Calculated properties

Calculations on MgZn$_{2}$As$_{2}$ in P$\bar{3}$m1 with r²SCAN+rVV10 yield a density ρ of 5.39 g/cc, a ΔE vs. competing phases of -29 meV/atom and an E$_{coh}$ per atom of 2.69 eV atom⁻¹.
Calculations on Ag$_{2}$CuPSe$_{4}$ in P1 (spin-restricted) with r²SCAN yield a density ρ of 5.70 g/cc and an E$_{coh}$ per atom of 3.06 eV atom⁻¹.
With r²SCAN, we obtain for copper strontium tin selenide (SrCu$_{2}$SnSe$_{4}$) in I$\bar{4}$ a density ρ of 4.98 g/cc, a ΔE vs. competing phases of 153 meV/atom and an E$_{coh}$ per atom of 3.58 eV atom⁻¹.
With r²SCAN, we obtain for Mn$_{2}$FeAl$_{3}$ in P4/mmm a density ρ of 5.15 g/cc, a ΔE vs. competing phases of 17 meV/atom, an E$_{coh}$ per atom of 3.94 eV atom⁻¹ and a density of states at the Fermi level of 0.48 per eV per atom.